First-principles data

Compound, Space group, System, Method, Remark, Result
Hf3TiBi2P2, P3m1, "substitutional antimony impurity at the bismuth site (SbBi) (next to 6 Hf), 1 out of 8", MGGAC, -, electronic DOS in a window of about ±0.4 eV centered on the Fermi energy 0.319 states/eV per atom
La3V2N6, I4/mmm, "(101) surface, 3.8 Å film", r²SCAN+SOC, -, electronic DOS in a window of about ±0.2 eV centered on the Fermi energy 0.536 states/eV per atom
Sc4Cu2ZnAl, R-3m, -, r2SCAN, -, V/N 18.1 Å³ per atom
YCu2Si2, I4/mmm, "(100) facet, 5.9 Å thick film", HSE06, -, electronic DOS in a window of about ±0.2 eV centered on the Fermi energy 0.351 states/eV per atom
Sr4Pb4S4TeSe3, R3m, -, MACE-MPA-0 (machine-learned potential), -, enthalpy of formation -1.28 eV/atom
Sr2Ag2Ge, -, "(010) thin film, roughly 12 angstroms thick, using the ordered phase's crystallographic axes, outermost silver atoms replaced by cadmium", HSE06, -, electronic DOS in a window of about ±0.2 eV centered on the Fermi energy 0.329 states/eV per atom
TaWSSe3, P-3m1, "substitutional iodine impurity at the selenium site (ISe) (site 2 of 3), 1 out of 18", HSE06+D3(BJ), -, electronic DOS in a window of about ±0.4 eV centered on the Fermi energy 0.267 states/eV per atom
Heusler MnCo2Si, -, "substitutional tantalum impurity at the cobalt site (TaCo), 1 out of 16", HSE06, -, electronic DOS in a window of about ±0.4 eV centered on the Fermi energy 0.241 states/eV per atom; total spin moment per cell 42 μB; maximum local spin moment 3.526 μB
YSc5S6, C2/m, "(010) surface, 16.5 Å film", HSE06, -, calculated bandgap energy 0.00 eV
BaAgSeF, P4/nmm, "(100) facet, 6.5 Å thick film", HSE06, -, specific surface energy 0.59 J/m2
SrMg5Se6, C2/m, -, G0W0+BSE, -, n at 589 nm including e–h interaction 2.570
AuCuSi, F-43m, "(110) facet, 8.1 Å thick film", LDA, doubtful: it includes the strain energy of another functional's geometry, specific surface energy 1.09 J/m2